Computed values

BaC4Ca3O12 [R32] was studied in r²SCAN, where its formation enthalpy equals -2.4 eV/atom.
Within r²SCAN, the V-Ru-Ir compound V2RuIr [Amm2] is found to have a net magnetization of 0.0 μB per atom.
Within r²SCAN, the Ba-Au-In compound BaAu3In4 [P4/mmm] is found to have an EFG Vzz (Ba) of 8.17 ×10²¹ V/m², a (Vxx − Vyy)/Vzz at the Ba site of 0.00, a magnitude of e²qQ/h at the Ba site of 46.6 MHz, a highest NQR transition frequency for Ba of 23.3 MHz, an EFG Vzz (In) of 3.77 ×10²¹ V/m² and a (Vxx − Vyy)/Vzz at the In site of 0.90.
Within r²SCAN, the Ti-Cr-Ga compound Ti6CrGa5 [Immm] is found to have a 3d-projected electron count per Ti site in the occupied bands of 2.9, a centroid of the occupied Ti 3d PDOS (EF = 0) of -1.74 eV, a 3d-projected electron count per Cr site in the occupied bands of 5.0, a centroid of the occupied Cr 3d PDOS (EF = 0) of -2.00 eV, a 4s-projected electron count per Ga site in the occupied bands of 1.1 and a centroid of the occupied Ga 4s PDOS (EF = 0) of -7.03 eV.